compound  system  theory  remark  isotropic ¹⁷O hyperfine coupling [MHz]  principal ¹⁷O hyperfine value (smallest in size) [MHz]  principal ¹⁷O hyperfine value (middle in size) [MHz]  principal ¹⁷O hyperfine value (largest in size) [MHz]
amorphous indium gallium zinc oxide with an atomic ratio of In:Ga:Zn = 10:1:1  O atom (neighbours In at 2.09 Å (which has 5 O), In at 2.13 Å (4 O), In at 2.14 Å (5 O), In at 2.43 Å (7 O); 2.78 Å from the defect) at an O vacancy (charge +1; the missing O was bonded to 2 In and 1 Ga; nearest metals In at 1.8 Å, In at 2.2 Å, Ga at 2.8 Å, In at 3.2 Å and In at 3.5 Å)  HSE06 on r2SCAN geometries  not checked against measurements; a learned potential made the glass; it may ionize in a larger cell; this form is never the stable one in HSE06  -68.0  -55.4  -55.9  -92.6